Task: estimate the revPBE result for HfMoO5 (space group I4mm).
Answer: V/N 20 Å³ per atom

Task: estimate the GGA-PBE result for Hf3ZrNb2N6 (space group P3m1) (+1.2% biaxial strain in the (0001) plane).
Answer: V/N 12 Å³ per atom

Task: estimate the GGA-PBEsol result for NbSnC2 (space group P-3m1).
Answer: V/N 14 Å³ per atom

Q: What does MACE-MPA-0 (machine-learned potential) give for W3MoO12 (space group Pmm2) (-2.4% biaxial strain in the (001) plane)?
A: The V/N is 14 Å³ per atom.

Q: What does GGA-PBEsol give for trigonal CHfN₂Ti₂ (space group No. 156) (under biaxial strain of -1.2% in the (0001) plane)?
A: The V/N is 10 Å³ per atom.

Q: What does PET-OMat-S+D3(BJ) (machine-learned potential) give for orthorhombic BIn₃N₄ (space group No. 36)?
A: The V/N is 12 Å³ per atom.

Q: What does MACE-MPA-0 (machine-learned potential) give for Ge3Si3N8 (space group Pm)?
A: The V/N is 12 Å³ per atom.

Task: estimate the GGA-PBEsol result for Ag3In3BiSb (space group Pmm2).
Answer: V/N 23 Å³ per atom